DFT results

| crystal | space group | case | functional | remark | result | measured |
|---|---|---|---|---|---|---|
| orthorhombic InCaI3 | Cmcm | - | r2SCAN | - | ρ_calc 4.421 g/cm³; ⟨d_NN⟩ 3.184 Å; unit cell dimension a 4.561 Å; unit cell dimension b 15.11 Å; lattice parameter c 11.68 Å; average distance between I and its 2 nearest neighbours 3.137 Å | - |
| CaIr2BP | I4mm | - | r2SCAN | - | ρ_calc 10.02 g/cm³; ⟨d_NN⟩ 2.378 Å; unit cell dimension a 3.918 Å; lattice parameter c 10.07 Å; average distance from the Ir site to its 4 nearest neighbors 2.255 Å | - |
| Nb3MoRu2 | P4/mmm | - | r2SCAN | - | ρ_calc 9.920 g/cm³; ⟨d_NN⟩ 2.730 Å; unit cell dimension a 3.187 Å; lattice parameter c 9.504 Å; average distance from the Nb site to its 8 nearest neighbors 2.755 Å | - |
| Ba4H4At3Cl | I4mm | - | r2SCAN | - | ρ_calc 5.622 g/cm³; ⟨d_NN⟩ 2.958 Å; unit cell dimension a 6.612 Å; lattice parameter c 16.46 Å; average distance between At and its 14 nearest neighbours 3.918 Å; average distance between Cl and its 14 nearest neighbours 3.776 Å | - |
| triclinic Sc2Y5LaO12 | P1 | - | HSE06 | - | ρ_calc 4.994 g/cm³; ⟨d_NN⟩ 2.157 Å; unit cell dimension a 6.584 Å; unit cell dimension b 6.589 Å; lattice parameter c 6.647 Å; average distance between Y and its 6 nearest neighbours 2.286 Å | - |
| hexagonal SnY4N2S | P-6m2 | - | r2SCAN | - | ρ_calc 5.731 g/cm³; ⟨d_NN⟩ 2.585 Å; unit cell dimension a 3.580 Å; lattice parameter c 13.95 Å; average distance from the Y site to its 3 nearest neighbors 2.446 Å | - |
| SrGaAs | P3m1 | - | r2SCAN | - | ρ_calc 4.939 g/cm³; ⟨d_NN⟩ 2.800 Å; unit cell dimension a 4.178 Å; lattice parameter c 5.165 Å; average distance from the As site to its 3 nearest neighbors 2.630 Å | - |
| tetragonal ordered Ta0.5Nb0.5Zn | P4/mmm | - | r2SCAN | - | ρ_calc 10.63 g/cm³; ⟨d_NN⟩ 2.811 Å; unit cell dimension a 4.000 Å; lattice parameter c 3.950 Å; average distance from the Zn site to its 12 nearest neighbors 2.817 Å | - |
| ZrTa2Mo6 | P-31m | - | r2SCAN | - | ρ_calc 11.40 g/cm³; ⟨d_NN⟩ 2.711 Å; unit cell dimension a 7.808 Å; lattice parameter c 2.838 Å; average distance from the Zr site to its 14 nearest neighbors 2.997 Å | - |
| tetragonal AgBaNaGeSe4 | I-4 | - | r2SCAN | - | ρ_calc 4.908 g/cm³; ⟨d_NN⟩ 2.600 Å; unit cell dimension a 7.332 Å; lattice parameter c 8.267 Å; average distance from the Ge site to its 4 nearest neighbors 2.366 Å | - |
| tetragonal NiIr2CoSi2 | I-4 | - | r2SCAN | - | ρ_calc 11.43 g/cm³; ⟨d_NN⟩ 2.335 Å; unit cell dimension a 5.454 Å; lattice parameter c 10.91 Å; average distance between Ir and its 4 nearest neighbours 2.378 Å; average distance between Co and its 4 nearest neighbours 2.340 Å | - |
| cubic GaMn2Ti | Fm-3m | under biaxial strain of -1.2% in the (001) plane | r2SCAN | doubtful | ρ_calc 6.700 g/cm³; ⟨d_NN⟩ 2.636 Å; shortest center-to-vertex distance in the Ga coordination polyhedron 2.636 Å; maximum first-shell bond length around gallium 2.636 Å; strain perpendicular to the (001) plane 1.368 % | - |
| Ti4Zn3 | P6/mmm | - | r2SCAN | - | ρ_calc 5.985 g/cm³; ⟨d_NN⟩ 2.545 Å; unit cell dimension a 5.009 Å; lattice parameter c 4.948 Å; average distance from the Zn site to its 12 nearest neighbors 2.736 Å | - |
| orthorhombic lanthanum orthoniobate (LaNbO4) | Cmc21 | - | r2SCAN | - | ρ_calc 5.984 g/cm³; ⟨d_NN⟩ 2.016 Å; unit cell dimension a 3.947 Å; unit cell dimension b 14.64 Å; lattice parameter c 5.683 Å; average distance between Nb and its 6 nearest neighbours 1.995 Å | LaNbO4 (monoclinic, C2/c): density = 5.906 g/cm³ (powder, X-ray density, XRD unit cell) |
| Ag2SnPbBr6 | Cm | - | PBEsol | - | ρ_calc 4.854 g/cm³; ⟨d_NN⟩ 2.737 Å; unit cell dimension a 11.79 Å; unit cell dimension b 8.746 Å; lattice parameter c 7.710 Å; lattice angle β of the conventional cell 118.6 ° | - |
| orthorhombic GaCd2AgTe4 | Pmn21 | - | r2SCAN | - | ρ_calc 5.745 g/cm³; ⟨d_NN⟩ 2.704 Å; unit cell dimension a 9.086 Å; unit cell dimension b 7.800 Å; lattice parameter c 7.446 Å; average distance from the Te site to its 4 nearest neighbors 2.780 Å | - |
| Ag2GaBSe2S2 | C2 | - | r2SCAN | - | ρ_calc 5.305 g/cm³; ⟨d_NN⟩ 2.179 Å; unit cell dimension a 8.134 Å; unit cell dimension b 9.818 Å; lattice parameter c 5.599 Å; lattice angle β of the conventional cell 133.5 ° | - |
| rhombohedral ordered AlAs0.25Sb0.75 | R3m | - | r2SCAN | - | ρ_calc 4.096 g/cm³; ⟨d_NN⟩ 2.591 Å; unit cell dimension a 4.281 Å; lattice parameter c 41.99 Å; average distance from the Al site to its 4 nearest neighbors 2.624 Å | - |
| BaO2 | Immm | - | r2SCAN | - | ρ_calc 5.121 g/cm³; ⟨d_NN⟩ 1.905 Å; unit cell dimension a 4.499 Å; unit cell dimension b 4.647 Å; lattice parameter c 5.253 Å; average distance from the Ba site to its 8 nearest neighbors 2.739 Å | BaO2 (tetragonal, I4/mmm): density = 5.43 g/cm³ |
| tetragonal SnHfO4 | I41/amd | - | r2SCAN | - | ρ_calc 7.744 g/cm³; ⟨d_NN⟩ 1.962 Å; unit cell dimension a 6.735 Å; lattice parameter c 6.829 Å; average distance between Sn and its 4 nearest neighbours 1.937 Å | - |
| tetragonal TiBa2S2Se2 | I4/mmm | - | r2SCAN | - | ρ_calc 4.793 g/cm³; ⟨d_NN⟩ 2.719 Å; unit cell dimension a 4.805 Å; lattice parameter c 16.34 Å; average distance from the Ti site to its 6 nearest neighbors 2.478 Å | - |
| tetragonal ordered Sr0.5Ca0.5O | P4/mmm | (1+1) SL | r2SCAN | - | ρ_calc 4.223 g/cm³; ⟨d_NN⟩ 2.502 Å; unit cell dimension a 3.542 Å; lattice parameter c 5.005 Å; average distance between Sr and its 6 nearest neighbours 2.504 Å; average distance between Ca and its 6 nearest neighbours 2.504 Å | - |
| orthorhombic ordered Hf0.5Ti0.5Ir | Imma | - | r2SCAN | - | ρ_calc 15.71 g/cm³; ⟨d_NN⟩ 2.683 Å; unit cell dimension a 5.973 Å; unit cell dimension b 7.005 Å; lattice parameter c 6.171 Å; average distance between Ti and its 14 nearest neighbours 2.955 Å | - |
| orthorhombic Y3LaSe6 | Fdd2 | - | HSE06 | - | ρ_calc 4.806 g/cm³; ⟨d_NN⟩ 2.856 Å; unit cell dimension a 8.270 Å; unit cell dimension b 11.65 Å; lattice parameter c 25.23 Å; average distance between La and its 6 nearest neighbours 2.983 Å | - |
| tetragonal PdVTi2 | P42/mmc | - | r2SCAN | - | ρ_calc 6.944 g/cm³; ⟨d_NN⟩ 2.520 Å; unit cell dimension a 4.972 Å; lattice parameter c 4.898 Å; average distance from the Pd site to its 12 nearest neighbors 2.765 Å | - |
| trigonal Nb3HfS6Te2 | P3m1 | - | r2SCAN+D3(BJ) | - | ρ_calc 5.719 g/cm³; ⟨d_NN⟩ 2.546 Å; unit cell dimension a 3.469 Å; lattice parameter c 25.20 Å; average distance from the Nb site to its 6 nearest neighbors 2.588 Å | - |
| rhombohedral AlGaAsN | R3m | - | r2SCAN | - | ρ_calc 4.721 g/cm³; ⟨d_NN⟩ 2.095 Å; unit cell dimension a 3.565 Å; lattice parameter c 35.60 Å; average distance from the N site to its 4 nearest neighbors 2.071 Å | - |
| orthorhombic AgCd3Nb5Ta | Amm2 | - | r2SCAN | - | ρ_calc 9.646 g/cm³; ⟨d_NN⟩ 2.836 Å; unit cell dimension a 4.785 Å; unit cell dimension b 4.785 Å; lattice parameter c 16.40 Å; average distance between Ta and its 8 nearest neighbours 2.795 Å | - |
| Mg2ZnCdSe4 | Cm | - | r2SCAN | - | ρ_calc 4.333 g/cm³; ⟨d_NN⟩ 2.524 Å; unit cell dimension a 13.92 Å; unit cell dimension b 4.183 Å; lattice parameter c 7.249 Å; lattice angle β of the conventional cell 100.0 ° | - |
| tetragonal ZnBeSi2As4 | I-42m | - | r2SCAN | - | ρ_calc 4.448 g/cm³; ⟨d_NN⟩ 2.298 Å; unit cell dimension a 5.422 Å; lattice parameter c 10.93 Å; average distance from the Si site to its 4 nearest neighbors 2.384 Å | - |
| tetragonal Ag2Mn | P4/nmm | - | PBEsol | not the ground state | ρ_calc 9.671 g/cm³; ⟨d_NN⟩ 2.721 Å; unit cell dimension a 2.816 Å; lattice parameter c 11.72 Å; average distance from the Mn site to its 12 nearest neighbors 2.721 Å | - |
| tetragonal Zr2SiGeO8 | I-4m2 | - | HSE06 | - | ρ_calc 5.033 g/cm³; ⟨d_NN⟩ 1.756 Å; unit cell dimension a 6.664 Å; lattice parameter c 6.108 Å; average distance from the Zr site to its 8 nearest neighbors 2.207 Å | - |